Calculated properties

* LaMgSnH [P-6m2]: DFT-PBE formation enthalpy -0.58 eV atom⁻¹
* GdPt4Hg [F-43m, cubic]: DFT-r2SCAN formation enthalpy -0.81 eV atom⁻¹
* PdPtS2 [Pmmm, orthorhombic]: r²SCAN+rVV10 mean atomic volume 18.5 Å³ per atom
* Be2B2O3 [I41/amd, tetragonal]: DFT-r2SCAN total magnetic moment per atom 0.00 μB/atom
* trizirconium tetranitride [Pnma, orthorhombic]: G0W0@r²SCAN min. E_g^dir (G0W0, r2SCAN start) 1.95 eV, minimum direct gap minus fundamental gap from G0W0 on top of r2SCAN 0.02 eV [expt.: Zr3N4 (cubic (c-Zr3N4), I-43d): band gap 1.6 eV]
* Cs2SbCl6 [Fm-3m, cubic]: DFT-PBE total magnetic moment per atom 0.00 μB/atom
* Tl5Cd2F13 [I4/mmm, tetragonal]: DFT-r2SCAN mean atomic volume 16.1 Å³ per atom
* lithium metaniobate [Ima2, orthorhombic]: DFT-HSE06 calculated energy band gap 3.48 eV [expt.: LiNbO3 (R3c): optical gap 3.72 eV (single crystal, nominally pure, congruent composition (Li-deficient), optical transmission edge)]
* titanium(III) bromide [P-1, triclinic]: DFT-PBE maximum atomic magnetic moment μ_max 0.82 Bohr magnetons, saturation magnetic polarisation J_s 0.09 T, magnitude of the spin polarisation P at the Fermi energy 100 %, lowest energy among non-FM spin configurations, referenced to FM 0.0 meV per magnetic atom
* YThFe4 [F-43m, cubic]: DFT-r2SCAN mean atomic volume 16.9 Å³ per atom
* V3SiB4 [Pmmm, orthorhombic]: DFT-PBE calculated energy band gap 0.00 eV
* rubidium germyl [Pnma, orthorhombic]: DFT-r2SCAN crystallographic density D_x 2.87 g/cm³, energy above the convex hull of competing phases -37 meV per atom, cohesive energy (E_coh) 2.52 eV atom⁻¹
* Ba4CoTaO8 [Cmmm, orthorhombic]: r²SCAN+U total magnetic moment per atom 0.00 μB/atom
* WRe2Rh2 [R-3m, rhombohedral], nonmagnetic calculation: DFT-r2SCAN crystallographic density D_x 17.46 g/cm³, cohesive energy (E_coh) 6.86 eV atom⁻¹, density of states at the Fermi energy 0.734 per eV per atom
* LiCr2F6 [P1, triclinic]: r²SCAN+U fit to orders, Monte Carlo Curie point from a fit to magnetic orderings 34 K
* CoNi5Ir [Cmcm, orthorhombic]: DFT-r2SCAN maximum atomic magnetic moment μ_max 1.99 Bohr magnetons, saturation magnetic polarisation J_s 0.95 T, magnitude of the spin polarisation P at the Fermi energy 68 %, lowest energy among non-FM spin configurations, referenced to FM 11 meV per magnetic atom
* WMn2B2 [Cmmm, orthorhombic]: DFT-r2SCAN maximum atomic magnetic moment μ_max 2.55 Bohr magnetons, saturation magnetic polarisation J_s 0.77 T, magnitude of the spin polarisation P at the Fermi energy 12 %, lowest energy among non-FM spin configurations, referenced to FM 7 meV per magnetic atom
* Ac2CrMoO6 [P21/c, monoclinic]: r²SCAN+U formation enthalpy -3.06 eV atom⁻¹
* CaBe2N2 [I4/mcm, tetragonal]: r²SCAN+rVV10 bulk modulus 123 GPa
* PrMg3Bi4 [P-3m1, trigonal]: DFT-r2SCAN crystallographic density D_x 7.11 g/cm³, energy above the convex hull of competing phases 57 meV per atom, density of states at the Fermi energy 0.23 per eV per atom
* KBi2Br7 [P-1, triclinic]: HSEsol formation enthalpy -1.01 eV atom⁻¹
* half-Heusler UPtSn: DFT-r2SCAN formation enthalpy -0.77 eV atom⁻¹
* LiGdSiS4 [I-4]: DFT-r2SCAN formation enthalpy -1.49 eV atom⁻¹
* Rb2NaOsO6 [Fmm2, orthorhombic]: r²SCANh total magnetic moment per atom 0.00 μB/atom